Computed values

1. IrSbTe [P213], at 600 K: r2SCAN κ_ph 8.6 W/m-K, isotopically pure lattice thermal conductivity 8.7 W/m-K, κ_lat (grain size 100 nm) 5.6 W/m-K, phonon thermal diffusivity D_ph 4.7 mm²/s, constant-volume volumetric heat capacity ρc_v 1.83 MJ/(m³ K), anharmonic linewidth/frequency (heat-capacity-weighted, %) 0.44
2. B₂InO₆Y [#148], at 600 K: r2SCAN lattice thermal conductivity κ_L in the a direction 5.4 W/m-K, phonon thermal conductivity along b 5.4 W/m-K, LTC along the c-axis 4.6 W/m-K